1. C2H2 adsorbed on Ni(111): rev-vdW-DF2 ZPE change on adsorption 0.06 eV, net Bader charge of the adsorbate -0.58 e, ΔΦ<sub>ads</sub> at an area of 0.85 nm² per adsorbate -0.48 eV, ω<sub>max</sub> of the adsorbate (harmonic) 2975 cm⁻¹
2. an extra Ru atom in amorphous W4N, relaxed from the largest voids, mean over sites: RPBE on r2SCAN geometries (remark: the same calculation in r2SCAN missed its lab check; a learned potential made the glass; other atoms move most in some hops; single hops understate the barrier to diffusion) smallest single-jump activation barrier 1.33 eV, E<sub>sol</sub> at the saddle point of the easiest hop, referenced to bulk Ru 2.35 eV
3. near-interface N vacancy in SiO<sub>2</sub>/Si<sub>3</sub>N<sub>4</sub>, at a depth of 0.7 Å in amorphous Si<sub>3</sub>N<sub>4</sub> from interface 1, 3-fold coordinated by Si: HSE06 (remark: one site in one model) M<sub>tot</sub> (spin) for charge state -1 0.00 Bohr magnetons, shortest distance between Si atoms on opposite sides of the vacancy, charge state -1 2.37 Å
4. gaseous VI, name: vanadium monoiodide: binary-encounter-Bethe (BEB) theory on Hartree-Fock orbitals with an ωB97M-V threshold (remark: not checked against measurements; its ionization threshold is unsure; Hartree-Fock's electronic state may differ from DFT's) electron-impact total ionization cross section (TICS) at 50 eV 9.97 Å², electron-impact total ionization cross section (TICS) at 70 eV 9.67 Å², electron-impact total ionization cross section (TICS) at 100 eV 8.84 Å², electron-impact total ionization cross section (TICS) at 200 eV 6.55 Å², electron-impact total ionization cross section (TICS) at 500 eV 3.71 Å², electron-impact total ionization cross section (TICS) at 1000 eV 2.23 Å²
5. amorphous Al<sub>2</sub>O<sub>3</sub> with 7.2 OH groups/nm², surface O atom (bonded to 3 Al; accepting an H bond from O; 2.9 Å below the adsorbate-free surface's top heavy atom) beside intact adsorbed AlHMe2, at a coverage of 0.90/nm²: HSE06 ΔSCF on r2SCAN+rVV10 geometries (remark: its lab check passed, but had no case like this; one small patch, and a learned potential made the glass; the surface is metastable, as it has a lower form; a bond of the surface opens) O 1s binding energy (referenced to the vacuum level of the adsorbate-free surface, calibrated to one measured line) 535.85 eV, ΔBE(O 1s) vs. the substrate peak -0.14 eV
6. gaseous NiCl2(OH2): PBE0-D3(BJ) permanent electric dipole moment 4.07 D, energy of the highest-lying occupied molecular orbital -8.13 eV, computed HOMO-LUMO energy gap 4.45 eV, ZPE 72.4 kJ/mol, standard entropy S° at 298 K 361 J/(mol K), ω of the strongest IR band (harmonic) 463 cm⁻¹
7. Σ37 (610)[001] symmetric tilt grain boundary in rock-salt MgO: PBEsol (remark: from thin grains and few k-points, so it can be tenths of an eV off) E<sub>HOMO</sub> − E<sub>VBM</sub>,bulk 0.03 eV, lowest empty level relative to the bottom of the bulk conduction band -1.06 eV
8. InGaZnO<sub>4</sub> in a low-density amorphous state at 5.53 g/cm³, O atom (neighbours In at 2.03 Å (which has 5 O), In at 2.09 Å (6 O), In at 2.16 Å (4 O); 3.35 Å from the defect) at an O vacancy (charge 0; the missing O was bonded to 3 In and 1 Ga; nearest metals In at 1.7 Å, Ga at 1.8 Å, In at 2.4 Å, In at 2.6 Å and Zn at 3.3 Å), 1 eV broadening applied, energy calibrant: measured ZnO peak: r2SCAN with a full core hole (remark: such values missed their lab check; a learned potential made the glass) O K-edge XANES onset energy at σ = 0.25 Mb 531.23 eV, O K-edge absorption centroid position in the 528–548 eV window 538.38 eV, O K-edge XANES peak energy (peak 1 of 2) 533.0 eV, energy position of oxygen K-edge XANES peak 2 of 2 540.3 eV